[PET-OMat-S (machine-learned potential)] magnesium cadmium zinc oxide Mg6CdZnO8 (Cmmm, orthorhombic), Ca atom occupying a Mg lattice site (site 2 of 2), 1 in 12: substitutional energy = 0.13 eV
[DFT-r2SCAN] Ag2SeO4 (Fddd, orthorhombic), Zn atom occupying an Ag lattice site, 1 in 8: substitutional energy = -0.85 eV
[HSE06+D3(BJ)] InGaSSe (C2/m, monoclinic), Ge atom occupying a Ga lattice site, 1 in 6 (remark: doubtful: it includes the strain energy of another functional's geometry): substitutional energy = 1.53 eV
[DFT-r2SCAN] Nb (P63/mmc, hexagonal), Mo on a lattice site (16-fold site), 1 in 36: substitutional energy = 0.85 eV
[DFT-PBEsol] In3GaSeS3 (Pm, monoclinic), Sn atom occupying an In lattice site (next to 1 In and 3 S), 1 in 12 (remark: doubtful: it relaxed to a cell whose proportions differ from the given one's by over 8%): substitutional energy = 0.75 eV
[DFT-r2SCAN] Cu2ZnGeTe4 (I-4), W substituting for Cu (site 2 of 2), 1 in 8: substitutional energy = 3.20 eV
[DFT-HSE06] Ti4C2GeSn (P-6m2, hexagonal), Zn atom occupying a Sn lattice site, 1 in 4: substitutional energy = -0.21 eV
[optB88-vdW] CdHg2STe2 (Imm2, orthorhombic), Sb atom occupying a Hg lattice site (next to 4 Te), 1 in 10 (remark: doubtful: it includes the strain energy of another functional's geometry): substitutional energy = 1.44 eV